Relaxed structures from a DFT study of Cd on Al's site at the Al core of the 30° Shockley partial in AlP (F-43m)

They can include metastable forms and reference structures, such as a clean host or a free molecule. Learned potentials proposed many of the starting structures, and made any amorphous part.

The defect in the dipole's cell (Al287CdP288, charge -1), relaxed in r2SCAN:
576
Lattice="20.7067 -18.9869 0.9243 19.6401 18.9869 -0.847 0 0 15.4947" pbc="T T T"
P 12.078 9.083 -0.364
Al 27.735 9.868 -0.306
P 16.599 5.927 -0.199
P 23.319 5.912 -0.172
Al 18.842 6.705 -0.168
Al 25.549 6.696 -0.226
P 18.816 9.075 -0.182
P 25.514 9.067 -0.23
Al 14.326 9.868 -0.248
Al 21.053 9.859 -0.178
P 14.348 12.242 -0.224
Al 16.596 13.031 -0.15
Al 23.286 13.016 -0.173
Al 23.389 3.541 -0.116
Al 16.665 3.561 -0.133
P 21.055 12.23 -0.143
P 16.661 15.402 -0.064
P 23.309 15.386 -0.099
Al 14.693 0.403 0.038
Al 21.279 0.382 0.026
Al 18.91 16.208 -0.042
P 12.531 -0.444 0.127
Al 25.946 -2.764 0.216
Al 12.555 -2.82 0.272
P 28.297 -6.706 0.37
Al 10.359 -6.08 0.448
P 30.561 -3.472 0.36
Al 30.54 -5.868 0.457
P 10.395 -3.755 0.453
P 8.099 -6.763 0.571
Al 5.884 -2.798 0.682
Al 32.831 -2.721 0.791
P 5.936 -0.417 0.815
Al 3.777 0.42 0.919
P 39.81 -0.406 1.025
Al 37.59 0.399 1.087
P 33.005 -0.365 1.176
P 4.095 2.769 1.155
Al 6.366 3.551 1.224
P 6.427 5.921 1.324
Al 33.316 3.616 1.415
P 33.352 5.979 1.454
Al 8.684 6.687 1.498
Al 10.952 9.9 1.549
P 9.255 -0.594 1.613
P 11.031 2.714 1.609
P 31.088 2.921 1.57
P 13.217 5.919 1.649
Al 28.882 6.757 1.596
P 28.861 9.117 1.612
Al 13.27 3.548 1.722
P 26.671 5.924 1.704
Al 15.464 6.708 1.726
P 15.452 9.08 1.703
Al 24.402 9.854 1.716
P 24.397 12.224 1.747
P 29.005 -0.419 1.85
P 17.794 2.765 1.823
P 24.51 2.755 1.825
Al 20.033 3.546 1.834
Al 26.732 3.549 1.759
P 19.965 5.916 1.775
Al 22.201 6.7 1.765
P 22.169 9.07 1.755
Al 17.696 9.865 1.754
P 17.71 12.237 1.788
Al 19.95 13.028 1.804
Al 24.646 0.384 1.935
P 20.002 15.4 1.887
Al 22.238 16.204 1.865
P 15.719 -0.399 2.027
P 22.421 -0.408 1.966
Al 11.359 0.385 1.982
Al 17.94 0.399 1.978
P 18.094 -16.214 2.128
Al 20.328 -15.412 2.091
P 20.325 -3.559 2.103
Al 15.852 -2.77 2.133
Al 22.561 -2.779 2.108
P 20.394 -13.042 2.168
Al 22.639 -12.256 2.176
Al 15.942 -12.235 2.226
P 15.94 -9.867 2.249
P 22.659 -9.884 2.183
Al 18.179 -9.089 2.212
Al 24.903 -9.101 2.245
P 18.152 -6.716 2.189
P 24.892 -6.725 2.217
Al 20.391 -5.934 2.178
P 13.632 -3.571 2.23
P 27.095 -3.56 2.192
Al 29.334 -2.734 2.228
Al 31.064 0.646 2.17
Al 13.676 -5.945 2.269
Al 27.135 -5.932 2.284
Al 9.225 -2.899 2.304
P 29.427 -9.911 2.375
Al 11.46 -9.111 2.372
P 11.453 -6.747 2.408
P 31.672 -6.696 2.424
Al 6.982 -5.982 2.518
Al 33.929 -5.935 2.627
P 6.999 -3.617 2.57
Al 7.244 0.395 2.624
P 33.984 -3.563 2.711
Al 36.252 -2.779 2.804
P 2.75 -0.408 2.869
Al 0.536 0.405 2.924
P 36.467 -0.413 3.001
Al 34.246 0.366 3.099
P 7.545 2.715 3.147
P 34.393 2.757 3.317
Al 32.236 6.745 3.41
Al 9.824 3.463 3.481
Al 30.031 3.679 3.541
P 9.821 5.857 3.464
P 29.989 6.029 3.528
P 12.07 9.081 3.512
Al 12.064 6.694 3.564
Al 25.554 6.709 3.644
P 25.523 9.08 3.643
Al 14.319 9.871 3.628
Al 27.749 9.882 3.564
P 14.406 2.754 3.697
P 27.853 2.757 3.686
Al 16.655 3.545 3.744
P 16.594 5.915 3.676
P 23.325 5.918 3.699
Al 18.838 6.701 3.707
P 18.818 9.073 3.692
Al 21.056 9.862 3.696
P 14.339 12.248 3.652
P 21.067 12.236 3.729
Al 16.588 13.031 3.726
Al 23.302 13.028 3.7
Al 27.962 0.368 3.821
P 21.163 2.759 3.779
Al 23.39 3.547 3.754
P 16.644 15.402 3.818
P 23.358 15.405 3.772
Al 18.891 16.205 3.835
P 19.081 -0.391 3.905
P 25.739 -0.408 3.902
Al 14.539 0.392 3.933
Al 21.304 0.389 3.892
P 21.435 -16.213 4.021
Al 23.687 -15.428 4.022
Al 19.2 -2.758 4.025
P 12.278 -0.41 4.048
Al 16.976 -15.419 4.079
P 23.765 -13.071 4.1
P 17.041 -13.043 4.149
Al 19.279 -12.246 4.118
P 19.292 -9.874 4.145
Al 21.547 -9.104 4.127
P 21.508 -6.722 4.121
Al 17.039 -5.938 4.133
Al 23.749 -5.943 4.146
P 16.978 -3.564 4.062
P 23.697 -3.567 4.066
Al 25.936 -2.771 4.099
Al 26.003 -12.255 4.174
P 26.069 -9.88 4.178
Al 14.809 -9.093 4.189
P 14.805 -6.724 4.187
P 28.302 -6.699 4.243
P 30.575 -3.46 4.229
Al 12.493 -2.777 4.152
P 12.585 -9.886 4.277
Al 28.303 -9.088 4.285
Al 10.308 -5.921 4.33
Al 30.544 -5.861 4.329
P 10.258 -3.512 4.342
P 8.094 -6.738 4.443
Al 5.958 -2.792 4.551
P 6.229 -0.417 4.641
Al 32.866 -2.75 4.653
Al 3.961 0.395 4.769
Al 31.126 0.644 4.762
P 39.749 -0.408 4.91
Al 37.534 0.399 4.977
P 4.121 2.76 5.029
P 33.194 -0.429 5.067
Al 6.38 3.545 5.082
P 6.429 5.918 5.188
Al 33.335 3.62 5.28
P 33.354 5.98 5.33
Al 8.682 6.689 5.365
Al 10.943 9.902 5.425
P 10.985 2.685 5.509
P 31.127 2.901 5.454
P 13.204 5.9 5.526
Al 28.879 6.766 5.479
P 28.863 9.124 5.489
Al 13.245 3.523 5.606
Al 26.725 3.555 5.609
P 19.967 5.915 5.648
P 26.668 5.929 5.574
Al 15.455 6.698 5.598
Al 22.203 6.698 5.637
P 15.447 9.072 5.573
P 22.17 9.068 5.629
Al 17.692 9.861 5.625
Al 24.402 9.85 5.59
P 24.392 12.218 5.626
P 17.801 2.763 5.695
P 24.504 2.761 5.695
Al 20.037 3.546 5.707
P 17.711 12.233 5.657
Al 19.951 13.027 5.673
Al 22.243 16.209 5.723
P 15.738 -0.406 5.838
P 22.404 -0.403 5.849
P 29.185 -0.355 5.753
Al 17.955 0.396 5.823
Al 24.62 0.39 5.82
P 20.007 15.4 5.75
P 18.08 -16.217 6.001
Al 20.316 -15.404 5.966
P 20.391 -13.039 6.045
Al 22.643 -12.248 6.026
P 22.729 -9.923 5.96
P 20.314 -3.531 5.968
Al 15.856 -2.776 5.989
Al 22.558 -2.772 5.986
Al 15.941 -12.233 6.101
P 15.911 -9.866 6.113
Al 18.15 -9.097 6.089
Al 24.909 -9.102 6.095
P 18.155 -6.717 6.067
P 24.899 -6.716 6.094
Al 13.683 -5.953 6.126
Al 20.389 -5.902 6.055
P 13.637 -3.581 6.062
P 27.122 -3.537 6.062
Al 29.365 -2.698 6.099
Al 11.236 0.375 6.067
Al 11.465 -9.115 6.218
P 11.457 -6.753 6.213
Al 27.138 -5.918 6.156
P 29.416 -9.91 6.252
P 31.667 -6.695 6.298
Al 6.978 -5.992 6.404
Al 9.197 -2.894 6.405
Al 33.924 -5.934 6.511
P 6.976 -3.631 6.482
P 33.972 -3.562 6.609
Al 36.239 -2.773 6.689
P 2.773 -0.401 6.672
Al 7.119 0.419 6.714
Al 0.554 0.408 6.752
P 36.427 -0.405 6.915
Al 34.202 0.409 7.036
P 7.505 2.753 7.043
P 9.206 -0.585 7.083
P 34.386 2.776 7.202
P 9.812 5.871 7.339
Al 32.233 6.756 7.283
Al 9.8 3.483 7.369
Al 30.011 3.636 7.392
P 29.997 5.999 7.393
Al 12.059 6.697 7.437
P 12.07 9.083 7.383
Al 27.741 9.868 7.441
P 16.6 5.924 7.548
Al 25.551 6.698 7.521
P 25.517 9.068 7.518
Al 14.32 9.867 7.5
P 14.347 12.242 7.524
Al 27.994 0.424 7.638
P 14.43 2.758 7.566
P 27.827 2.787 7.55
Al 23.39 3.543 7.631
Al 16.667 3.558 7.614
P 23.321 5.914 7.575
Al 18.842 6.704 7.579
P 18.816 9.074 7.565
Al 21.054 9.859 7.569
P 21.055 12.23 7.604
Al 16.595 13.03 7.597
Al 23.286 13.016 7.574
P 23.309 15.387 7.648
P 25.777 -0.382 7.748
P 21.16 2.756 7.656
P 16.66 15.401 7.684
Al 18.91 16.207 7.705
P 19.049 -0.394 7.792
Al 14.695 0.402 7.785
Al 21.28 0.386 7.774
P 21.44 -16.21 7.885
Al 23.687 -15.406 7.892
P 16.962 -3.558 7.94
P 23.728 -3.529 7.935
Al 19.193 -2.764 7.907
P 12.532 -0.445 7.874
Al 16.971 -15.43 7.959
P 17.021 -13.069 8.023
P 23.752 -13.041 7.98
Al 19.246 -12.251 7.988
Al 25.999 -12.259 8.044
P 19.155 -9.925 8.015
Cd 21.533 -9.09 8.016
P 21.515 -6.569 7.986
Al 17.032 -5.935 8.002
Al 23.749 -5.903 8.011
Al 12.559 -2.822 8.02
Al 25.959 -2.743 7.964
P 26.035 -9.883 8.064
Al 14.813 -9.09 8.072
P 14.793 -6.716 8.066
P 28.295 -6.705 8.117
P 30.561 -3.473 8.107
P 12.575 -9.861 8.157
Al 28.278 -9.095 8.166
Al 10.362 -6.082 8.195
Al 30.537 -5.869 8.204
P 10.397 -3.755 8.2
P 8.101 -6.763 8.317
Al 5.883 -2.795 8.429
Al 32.83 -2.724 8.54
P 5.934 -0.414 8.562
Al 3.776 0.428 8.669
P 39.811 -0.407 8.772
Al 37.59 0.396 8.835
P 33.003 -0.37 8.926
P 4.089 2.779 8.909
Al 6.361 3.556 8.973
P 6.42 5.925 9.072
Al 33.313 3.614 9.163
P 33.347 5.976 9.203
Al 8.678 6.69 9.246
P 31.086 2.92 9.319
Al 28.884 6.758 9.345
Al 10.942 9.9 9.298
P 9.255 -0.594 9.359
P 11.03 2.714 9.355
P 13.216 5.919 9.394
P 15.45 9.079 9.448
P 28.865 9.118 9.362
Al 13.269 3.548 9.468
Al 26.734 3.552 9.507
P 19.966 5.916 9.523
P 26.673 5.926 9.452
Al 15.463 6.707 9.472
Al 22.201 6.7 9.512
P 22.171 9.07 9.502
Al 17.695 9.865 9.5
Al 24.403 9.854 9.463
P 17.71 12.237 9.535
P 24.397 12.224 9.494
P 29.006 -0.419 9.598
P 17.795 2.764 9.572
P 24.512 2.76 9.573
Al 20.033 3.546 9.582
Al 19.949 13.028 9.551
P 20.002 15.4 9.634
Al 22.238 16.204 9.611
P 22.423 -0.4 9.715
Al 11.36 0.385 9.728
Al 17.942 0.398 9.729
Al 24.648 0.389 9.681
Al 20.327 -15.406 9.837
P 15.72 -0.399 9.776
P 18.094 -16.218 9.875
P 20.396 -13.04 9.909
Al 22.65 -12.257 9.948
Al 18.149 -9.099 9.945
P 18.157 -6.718 9.936
Al 20.391 -5.901 9.909
P 27.099 -3.558 9.938
P 20.316 -3.528 9.866
Al 15.855 -2.771 9.879
Al 22.561 -2.771 9.85
Al 31.064 0.645 9.919
Al 15.935 -12.236 9.969
P 15.91 -9.868 10.013
Al 24.911 -9.109 10.016
P 24.892 -6.726 9.958
Al 13.68 -5.947 10.016
Al 27.129 -5.932 10.03
P 13.635 -3.573 9.978
Al 29.336 -2.734 9.976
P 22.732 -9.932 10.067
P 29.414 -9.909 10.127
Al 11.466 -9.111 10.125
Al 9.226 -2.899 10.051
P 11.455 -6.747 10.156
P 31.67 -6.697 10.172
Al 6.983 -5.982 10.264
P 7 -3.617 10.315
Al 33.928 -5.936 10.375
Al 7.244 0.396 10.371
P 33.984 -3.565 10.46
Al 36.251 -2.78 10.552
P 2.75 -0.409 10.617
P 36.467 -0.414 10.749
Al 0.536 0.404 10.672
Al 34.245 0.366 10.847
P 7.545 2.716 10.893
P 34.393 2.757 11.064
Al 9.825 3.463 11.228
P 9.821 5.857 11.21
Al 32.237 6.745 11.16
Al 30.032 3.678 11.29
P 29.989 6.029 11.278
Al 12.064 6.694 11.31
P 12.07 9.081 11.257
Al 27.75 9.882 11.312
P 14.405 2.754 11.444
P 27.854 2.757 11.434
P 16.594 5.916 11.423
P 23.325 5.918 11.447
Al 25.555 6.709 11.392
P 18.818 9.073 11.438
P 25.524 9.08 11.39
Al 14.318 9.871 11.374
Al 21.056 9.862 11.443
P 14.339 12.247 11.4
Al 23.302 13.027 11.446
P 21.162 2.759 11.528
Al 16.655 3.545 11.491
Al 23.389 3.547 11.502
Al 18.838 6.701 11.454
P 21.067 12.236 11.476
Al 16.588 13.031 11.474
P 23.359 15.404 11.519
P 25.738 -0.408 11.649
Al 21.303 0.39 11.64
Al 27.961 0.368 11.568
P 16.644 15.402 11.565
Al 18.891 16.205 11.582
P 19.081 -0.389 11.664
Al 14.539 0.393 11.679
P 21.435 -16.214 11.768
Al 16.976 -15.419 11.823
Al 23.688 -15.43 11.789
P 16.978 -3.563 11.814
P 23.697 -3.568 11.809
Al 19.199 -2.755 11.788
Al 25.936 -2.771 11.842
P 12.278 -0.41 11.794
P 23.766 -13.074 11.88
P 17.041 -13.043 11.892
Al 26.003 -12.257 11.93
Al 19.279 -12.246 11.851
P 19.292 -9.874 11.88
Al 21.548 -9.104 11.893
P 14.806 -6.724 11.939
P 21.509 -6.723 11.857
Al 17.039 -5.937 11.868
Al 23.75 -5.943 11.879
Al 12.494 -2.777 11.898
P 12.586 -9.885 12.037
P 26.068 -9.881 11.958
Al 14.811 -9.093 11.953
P 28.303 -6.699 11.99
P 30.576 -3.46 11.978
Al 28.303 -9.089 12.052
Al 10.308 -5.921 12.077
Al 30.544 -5.861 12.077
P 10.258 -3.512 12.088
P 8.094 -6.738 12.191
Al 5.959 -2.795 12.297
Al 32.867 -2.748 12.402
P 6.232 -0.421 12.388
Al 3.964 0.386 12.518
Al 31.126 0.645 12.511
P 39.748 -0.408 12.657
Al 37.533 0.401 12.724
P 33.195 -0.426 12.817
P 4.129 2.747 12.782
Al 6.386 3.539 12.832
P 6.436 5.913 12.937
Al 33.338 3.622 13.027
P 33.36 5.984 13.079
Al 8.689 6.686 13.115
P 31.129 2.902 13.203
Al 28.877 6.765 13.228
P 28.86 9.123 13.239
Al 10.951 9.902 13.174
P 10.986 2.684 13.255
P 13.205 5.9 13.272
P 26.667 5.927 13.322
Al 15.456 6.699 13.345
P 15.449 9.072 13.318
Al 24.4 9.85 13.337
P 17.799 2.766 13.444
P 24.502 2.756 13.443
Al 13.246 3.523 13.352
Al 26.723 3.552 13.358
P 19.967 5.916 13.396
Al 22.202 6.698 13.384
P 22.168 9.068 13.376
Al 17.693 9.861 13.372
P 17.711 12.233 13.404
P 24.392 12.218 13.373
Al 19.951 13.027 13.42
P 29.183 -0.356 13.5
Al 20.036 3.546 13.455
P 20.006 15.399 13.497
Al 22.242 16.205 13.47
P 15.737 -0.404 13.587
P 22.401 -0.411 13.597
Al 17.952 0.4 13.575
Al 24.617 0.384 13.566
P 18.08 -16.213 13.748
Al 20.317 -15.41 13.711
P 20.321 -3.561 13.731
Al 15.853 -2.775 13.736
Al 22.557 -2.78 13.728
P 20.39 -13.04 13.786
Al 15.947 -12.231 13.844
Al 22.634 -12.248 13.797
P 22.66 -9.877 13.842
Al 18.18 -9.087 13.821
P 18.15 -6.715 13.814
P 24.9 -6.716 13.835
Al 20.39 -5.935 13.787
P 13.634 -3.579 13.811
P 27.119 -3.54 13.809
Al 29.363 -2.699 13.847
Al 11.236 0.374 13.813
P 15.942 -9.864 13.877
Al 24.906 -9.094 13.868
Al 13.681 -5.95 13.873
Al 27.145 -5.919 13.902
P 29.427 -9.913 14.006
Al 11.461 -9.115 13.97
P 11.455 -6.752 13.962
P 31.669 -6.695 14.046
Al 6.978 -5.993 14.151
P 6.976 -3.633 14.229
Al 9.197 -2.895 14.152
Al 33.926 -5.933 14.258
P 33.973 -3.561 14.357
Al 36.239 -2.772 14.437
P 2.772 -0.406 14.419
Al 0.554 0.405 14.499
Al 7.12 0.416 14.461
P 36.429 -0.403 14.662
P 9.207 -0.586 14.831
Al 34.208 0.417 14.783
P 7.51 2.749 14.791
P 34.398 2.789 14.95
Al 32.234 6.756 15.031
Al 9.804 3.481 15.117
Al 30.009 3.633 15.139
P 9.818 5.868 15.087
P 29.998 5.997 15.141
Al 12.064 6.697 15.184
P 14.429 2.759 15.314
P 27.824 2.78 15.298
Al 27.986 0.414 15.385
P 21.159 2.753 15.404
P 19.049 -0.4 15.539
P 25.767 -0.4 15.496
P 21.44 -16.212 15.632
Al 23.691 -15.419 15.638
Al 16.984 -15.413 15.706
P 23.759 -13.05 15.727
Al 19.28 -12.247 15.734
P 21.514 -6.717 15.736
Al 17.027 -5.932 15.75
P 16.96 -3.558 15.688
P 23.705 -3.563 15.683
Al 19.191 -2.772 15.654
P 17.045 -13.039 15.77
Al 26.01 -12.267 15.792
P 19.291 -9.875 15.761
P 26.044 -9.888 15.813
Al 14.818 -9.087 15.82
Al 21.535 -9.092 15.759
P 14.79 -6.715 15.814
Al 23.757 -5.937 15.759
P 12.58 -9.861 15.905
Al 28.29 -9.095 15.914
